| Crystal | Theory | Remark | Result |
|---|---|---|---|
| Sb(0001) in contact with LaOBr(001) | r2SCAN+rVV10 | this method failed a lab check: a work of adhesion's change between two substrates | work of separation 0.190 J/m² |
| Pbca HfO2(001) on top of P4/nmm BaHBr(001) | r2SCAN+rVV10 | - | work of separation 0.763 J/m²; shortest distance across 2.77 Å; interface dipole 0.573 eV |
| P-6m2 LiPd(10-10) on I41/amd Sn(100), fit 3 | r2SCAN+rVV10 | - | work of separation 2.52 J/m²; shortest distance across 2.62 Å; contact potential 0.422 eV |
| Pnma TiSi(110) on R-3m KBiS2(10-14) | r2SCAN+rVV10 | this method failed a lab check: work of separation | work of separation 1.25 J/m² |
| P6_322 Ni3N(0001) on top of P6_3/mmc BN(0001) | r2SCAN+rVV10 | this method failed a lab check: work of separation | work of separation 0.496 J/m² |
| CuI in bilayer form | r2SCAN+rVV10 | - | work of separation 0.251 J/m²; shear stiffness 9.25 GPa/nm; gap between the layers' outermost nuclei 3.39 Å |
| P6/mmm TiB2(0001) on top of Fm-3m Ir2P(111), fit 2 | r2SCAN+rVV10 | - | work of separation 5.15 J/m²; shortest distance across 2.30 Å; contact potential -0.148 eV |
| Fm-3m Xe(100) on F-43m GaAs(110) | r2SCAN+rVV10 | - | work of separation 0.119 J/m²; shortest distance across 4.07 Å; interface dipole -0.132 eV |